LiFeF6 (P4_2nm) by r2SCAN+U → minimum iron–fluorine bond distance d_min 1.75 Å, minimum lithium–fluorine bond distance d_min 1.97 Å
ScFeRuSi2 (I-4m2) by DFT-r2SCAN → Si–Si nearest-neighbor distance 2.34 Å, minimum iron–silicon bond distance d_min 2.36 Å, minimum ruthenium–silicon bond distance d_min 2.36 Å, minimum scandium–silicon bond distance d_min 2.96 Å